{"formula": "monoclinic Ca3CoIrO6", "sg": "C2/c", "xc": "r²SCAN+U", "total magnetic moment per atom [μB per atom]": 0.00}
{"formula": "triclinic BaCaCo2F8", "sg": "P-1", "xc": "r²SCAN+U", "total magnetic moment per atom [μB per atom]": 0.00}
{"formula": "orthorhombic RbLaMnS3", "sg": "Cmcm", "xc": "r²SCAN+rVV10", "total magnetic moment per atom [μB per atom]": 0.00}
{"formula": "cubic Bi12VO20", "sg": "I23", "xc": "r²SCAN+U", "total magnetic moment per atom [μB per atom]": 0.00}
{"formula": "tetragonal Li4NpS5", "sg": "I4/m", "xc": "r2SCAN", "total magnetic moment per atom [μB per atom]": 0.00}
{"formula": "tetragonal Zr4TaGa3", "sg": "I4/mcm", "xc": "r2SCAN", "total magnetic moment per atom [μB per atom]": 0.00}
{"formula": "SrCaMnSe3", "sg": "Cmcm", "xc": "r²SCAN+rVV10", "total magnetic moment per atom [μB per atom]": 0.00}
{"formula": "monoclinic AgGeF6", "sg": "C2/m", "xc": "r²SCAN+rVV10", "total magnetic moment per atom [μB per atom]": 0.00}